Simulation summary

Hf3MgN [Cmcm, #63] / r²SCAN / density of states N(E) averaged over approximately E_F ± 0.2 eV: 0.547 states/eV per atom
Ga3RhSc4 [P4/mmm, #123], (1 1 0) slab, 9.3 Å film / GGA-PBEsol / density of states N(E) averaged over approximately E_F ± 0.2 eV: 0.710 states/eV per atom
chromium aluminium carbide [R-3m, #166], (11-20) slab, 5.6 Å film / DFT-LDA / density of states N(E) averaged over approximately E_F ± 0.2 eV: 0.912 states/eV per atom / spin polarization near E_F: 33.26 % / highest spin magnetic moment among all atomic sites: 2.730 μB
Sc3RuPt2 [P-3m1], (10-10) surface, 7.9 Å film / GAM / density of states N(E) averaged over approximately E_F ± 0.2 eV: 0.648 states/eV per atom
In2Pd [I4/mcm, #140], (1 0 0) slab, 9.8 Å film / v2-sregTM / density of states N(E) averaged over approximately E_F ± 0.2 eV: 0.385 states/eV per atom
AlNi2Tm2 [Immm, #71] / r²SCAN / density of states N(E) averaged over approximately E_F ± 0.2 eV: 1.595 states/eV per atom / spin polarization near E_F: -58.73 % / highest spin magnetic moment among all atomic sites: 1.626 μB
ordered HfAs0.5P0.5 [P6_3/mmc, #194], (11-20) slab, 9.2 Å film / GGA-PBEsol / density of states N(E) averaged over approximately E_F ± 0.2 eV: 0.465 states/eV per atom
SrNi2Ge [R-3m] / OFR2 / density of states N(E) averaged over approximately E_F ± 0.2 eV: 0.628 states/eV per atom / Fermi-surface average of v_F: 4.868 10⁵ m/s
Sr2PdIn2, (001) film, about 11 Å thick (on the ordered crystal's own axes), with Ga for the outermost In / HSE / density of states N(E) averaged over approximately E_F ± 0.2 eV: 0.536 states/eV per atom
Co2FePt [P4mm, #99], (1 1 0) slab, 7.4 Å film / MVS / density of states N(E) averaged over approximately E_F ± 0.2 eV: 0.838 states/eV per atom / spin polarization near E_F: -67.82 % / highest spin magnetic moment among all atomic sites: 3.197 μB
AlHf4P [I422, #97], (1 0 0) slab, 6.5 Å film / GGA-PBEsol / density of states N(E) averaged over approximately E_F ± 0.2 eV: 0.728 states/eV per atom
VPt4 [I4/m], (110) surface, 4.3 Å film / r2SCAN+SOC / density of states N(E) averaged over approximately E_F ± 0.2 eV: 1.421 states/eV per atom